First-principles data

amorphous mixed oxide of indium, gallium and zinc in the atomic proportions 1:1:2, Zn atom (bonded to 4 O; 3.69 Å from the defect) at an O vacancy holding one H (charge -1; as H on metal; the missing O was bonded to 2 In and 2 Zn; nearest metals Zn at 1.6 Å, In at 1.9 Å, Zn at 2.3 Å, In at 2.8 Å and Zn at 3.5 Å) | LAK on r²SCAN geometries (remark: such values missed their lab check; a learned potential made the glass; metals trap two of the electrons, and in HSE06 such forms are almost never as stable as charge +1) | quadrupole coupling C_Q of ⁶⁷Zn 15.3 MHz
amorphous gallium zinc oxide with an atomic Ga:Zn ratio of 2:1, Zn atom (bonded to 4 O; 3.38 Å from the defect) at an O vacancy (charge 0; the missing O was bonded to 3 Ga; nearest metals Ga at 1.4 Å, Ga at 1.6 Å, Ga at 2.3 Å, Ga at 3.4 Å and Zn at 3.4 Å) | LAK on r²SCAN geometries (remark: such values missed their lab check; a learned potential made the glass) | quadrupole coupling C_Q of ⁶⁷Zn -15.9 MHz
amorphous gallium zinc oxide with an atomic Ga:Zn ratio of 5:1, Zn atom (bonded to 4 O; to 5 O without the defect; 2.29 Å from the defect) at an O vacancy holding two H (charge 0; as two H on metals; the missing O was bonded to 2 Ga and 2 Zn; nearest metals Zn at 1.8 Å, Ga at 2.0 Å, Ga at 2.1 Å, Zn at 2.3 Å and Ga at 3.3 Å) | r2SCAN (remark: such values missed their lab check; a learned potential made the glass) | quadrupole coupling C_Q of ⁶⁷Zn -19.5 MHz | field-gradient asymmetry η 0.48
non-crystalline InGaZnO4, Zn atom (bonded to 4 O; 3.01 Å from the defect) at an O vacancy holding two H (charge 0; as two H on metals; the missing O was bonded to 3 In and 1 Zn; nearest metals Zn at 1.9 Å, In at 2.2 Å, In at 2.2 Å, In at 2.3 Å and Zn at 3.0 Å) | HSE06 on r²SCAN geometries (remark: such values missed their lab check; a learned potential made the glass) | quadrupole coupling C_Q of ⁶⁷Zn -14.5 MHz
amorphous mixed oxide of indium, gallium and zinc in the atomic proportions 3:1:2, Zn atom (bonded to 5 O; 3.52 Å from the defect) at interstitial H (charge -1; as H on metal; nearest metals Ga at 1.6 Å, Zn at 2.1 Å, In at 3.1 Å, Zn at 3.2 Å and In at 3.3 Å) | LAK on r²SCAN geometries (remark: such values missed their lab check; a learned potential made the glass; usually not the lowest form at this charge; includes a lasting rearrangement of the glass) | quadrupole coupling C_Q of ⁶⁷Zn -23.9 MHz
amorphous mixed oxide of indium, gallium and zinc in the atomic proportions 2:1:2, Zn atom (bonded to 4 O; 3.08 Å from the defect) at an O vacancy (charge 0; the missing O was bonded to 1 In and 3 Zn; nearest metals Zn at 1.5 Å, Zn at 1.6 Å, In at 2.0 Å, Zn at 3.1 Å and Ga at 3.6 Å) | r2SCAN (remark: such values missed their lab check; a learned potential made the glass) | quadrupole coupling C_Q of ⁶⁷Zn 29.7 MHz | field-gradient asymmetry η 0.79
amorphous In-Ga-Zn oxide (In:Ga:Zn = 1:3:6), Zn atom (bonded to 4 O; 3.37 Å from the defect) at an O vacancy (charge +2; the missing O was bonded to 1 In and 3 Zn; nearest metals Zn at 2.2 Å, In at 2.4 Å, Zn at 2.8 Å, Ga at 3.0 Å and Zn at 3.0 Å) | LAK on r²SCAN geometries (remark: such values missed their lab check; a learned potential made the glass) | quadrupole coupling C_Q of ⁶⁷Zn -15.1 MHz
amorphous mixed oxide of indium, gallium and zinc in the atomic proportions 2:1:3, Zn atom (bonded to 4 O; 1.74 Å from the defect) at an O vacancy holding two H (charge +2; as one H on metal and a hydroxyl; the missing O was bonded to 1 In and 3 Zn; nearest metals Zn at 1.7 Å, Zn at 2.2 Å, Zn at 2.2 Å, In at 2.5 Å and Zn at 3.0 Å) | r2SCAN (remark: such values missed their lab check; a learned potential made the glass) | quadrupole coupling C_Q of ⁶⁷Zn 19.9 MHz | field-gradient asymmetry η 0.61
amorphous mixed oxide of indium, gallium and zinc in the atomic proportions 1:3:2, Zn atom (bonded to 4 O; 2.97 Å from the defect) at interstitial H (charge -1; as a hydroxyl; nearest metals Ga at 2.4 Å, Zn at 2.6 Å, In at 2.9 Å, Zn at 3.0 Å and Zn at 3.0 Å) | LAK on r²SCAN geometries (remark: such values missed their lab check; a learned potential made the glass; metals trap two of the electrons, and in HSE06 such forms are almost never as stable as charge +1; includes a lasting rearrangement of the glass) | quadrupole coupling C_Q of ⁶⁷Zn -32.2 MHz
amorphous indium zinc oxide with an atomic In:Zn ratio of 1:3, Zn atom (bonded to 4 O; 3.54 Å from the defect) at interstitial H (charge +1; as a hydroxyl; nearest metals Zn at 2.3 Å, Zn at 2.4 Å, Zn at 2.5 Å, Zn at 2.6 Å and Zn at 2.7 Å) | r2SCAN (remark: such values missed their lab check; a learned potential made the glass; the sign means little, as η is near 1) | quadrupole coupling C_Q of ⁶⁷Zn 18.6 MHz | field-gradient asymmetry η 0.93
amorphous indium zinc oxide with an atomic In:Zn ratio of 1:2, Zn atom (bonded to 4 O; 3.57 Å from the defect) at an O vacancy (charge +2; the missing O was bonded to 2 In and 2 Zn; nearest metals In at 2.2 Å, Zn at 2.3 Å, Zn at 2.4 Å, In at 2.6 Å and Zn at 3.4 Å) | HSE06 on r²SCAN geometries (remark: such values missed their lab check; a learned potential made the glass; includes a lasting rearrangement of the glass) | quadrupole coupling C_Q of ⁶⁷Zn -27.6 MHz
amorphous mixed oxide of indium, gallium and zinc in the atomic proportions 4:2:3, Zn atom (bonded to 5 O; 2.53 Å from the defect) at interstitial H (charge -1; as a hydroxyl; nearest metals In at 2.3 Å, In at 2.5 Å, Zn at 2.5 Å, In at 2.6 Å and In at 2.8 Å) | LAK on r²SCAN geometries (remark: such values missed their lab check; a learned potential made the glass; metals trap two of the electrons, and in HSE06 such forms are almost never as stable as charge +1) | quadrupole coupling C_Q of ⁶⁷Zn -13.9 MHz
amorphous Ga-Zn oxide (Ga:Zn = 1:5), Zn atom (bonded to 4 O; 2.81 Å from the defect) at interstitial H (charge +1; as a hydroxyl; nearest metals Zn at 2.4 Å, Zn at 2.4 Å, Zn at 2.6 Å, Zn at 2.8 Å and Zn at 2.8 Å) | LAK on r²SCAN geometries (remark: such values missed their lab check; a learned potential made the glass; includes a lasting rearrangement of the glass) | quadrupole coupling C_Q of ⁶⁷Zn -22.6 MHz
amorphous mixed oxide of indium, gallium and zinc in the atomic proportions 1:2:1, Zn atom (bonded to 4 O; 3.49 Å from the defect) at an O vacancy holding one H (charge -1; as H on metal; the missing O was bonded to 1 In, 1 Ga and 1 Zn; nearest metals In at 2.0 Å, Zn at 2.1 Å, Ga at 2.6 Å, Ga at 3.2 Å and Zn at 3.5 Å) | r2SCAN (remark: such values missed their lab check; a learned potential made the glass; metals trap two of the electrons, and in HSE06 such forms are almost never as stable as charge +1; includes a lasting rearrangement of the glass) | quadrupole coupling C_Q of ⁶⁷Zn 17.7 MHz | field-gradient asymmetry η 0.76
amorphous In-Ga-Zn oxide (In:Ga:Zn = 1:4:1), Zn atom (bonded to 4 O; 2.99 Å from the defect) at an O vacancy (charge +2; the missing O was bonded to 1 In and 2 Ga; nearest metals Ga at 1.7 Å, Ga at 2.1 Å, In at 2.8 Å, Zn at 3.0 Å and Ga at 3.4 Å) | LAK on r²SCAN geometries (remark: such values missed their lab check; a learned potential made the glass; the sign means little, as η is near 1) | quadrupole coupling C_Q of ⁶⁷Zn 24.6 MHz
amorphous Ga-Zn oxide (Ga:Zn = 1:2), Zn atom (bonded to 4 O; 3.34 Å from the defect) at an O vacancy (charge +2; the missing O was bonded to 4 Zn; nearest metals Zn at 2.1 Å, Zn at 2.4 Å, Zn at 2.5 Å, Zn at 2.9 Å and Ga at 3.0 Å) | LAK on r²SCAN geometries (remark: such values missed their lab check; a learned potential made the glass; includes a lasting rearrangement of the glass) | quadrupole coupling C_Q of ⁶⁷Zn 18.1 MHz
amorphous In-Ga-Zn oxide (In:Ga:Zn = 5:1:6), Zn atom (bonded to 4 O at 1.91 to 2.10 Å), defect-free, quenched sample 1 | HSE06 on r²SCAN geometries (remark: such values missed their lab check; a learned potential made the glass) | quadrupole coupling C_Q of ⁶⁷Zn 23.0 MHz
amorphous mixed oxide of indium, gallium and zinc in the atomic proportions 1:1:4, Zn atom (bonded to 5 O at 1.95 to 2.38 Å), defect-free, quenched sample 3 | r²SCAN with semicore states (remark: such values missed their lab check; a learned potential made the glass) | quadrupole coupling C_Q of ⁶⁷Zn 24.4 MHz
amorphous indium zinc oxide with an atomic In:Zn ratio of 1:1, Zn atom (bonded to 4 O; 3.97 Å from the defect) at an O vacancy (charge +2; the missing O was bonded to 4 In; nearest metals In at 2.1 Å, In at 2.3 Å, In at 2.3 Å, In at 2.6 Å and Zn at 3.0 Å) | LAK on r²SCAN geometries (remark: such values missed their lab check; a learned potential made the glass) | quadrupole coupling C_Q of ⁶⁷Zn -7.9 MHz
amorphous mixed oxide of indium, gallium and zinc in the atomic proportions 3:1:1, Zn atom (bonded to 5 O; 3.69 Å from the defect) at an O vacancy (charge 0; the missing O was bonded to 2 In and 1 Zn; nearest metals In at 1.7 Å, Zn at 1.8 Å, In at 1.9 Å, In at 3.3 Å and Zn at 3.3 Å) | r2SCAN (remark: such values missed their lab check; a learned potential made the glass; it may ionize in a larger cell; includes a lasting rearrangement of the glass) | quadrupole coupling C_Q of ⁶⁷Zn 12.5 MHz | field-gradient asymmetry η 0.84
amorphous indium zinc oxide with an atomic In:Zn ratio of 1:5, Zn atom (bonded to 4 O at 1.96 to 2.12 Å), defect-free, quenched sample 1 | r2SCAN (remark: such values missed their lab check; a learned potential made the glass) | quadrupole coupling C_Q of ⁶⁷Zn -15.5 MHz | field-gradient asymmetry η 0.88
amorphous In-Ga-Zn oxide (In:Ga:Zn = 4:1:1), Zn atom (bonded to 4 O; 3.31 Å from the defect) at interstitial H (charge -1; as a hydroxyl; nearest metals Zn at 2.3 Å, In at 2.5 Å, In at 2.6 Å, In at 2.6 Å and In at 2.8 Å) | LAK on r²SCAN geometries (remark: such values missed their lab check; a learned potential made the glass; it may ionize in a larger cell; metals trap two of the electrons, and in HSE06 such forms are almost never as stable as charge +1) | quadrupole coupling C_Q of ⁶⁷Zn 18.0 MHz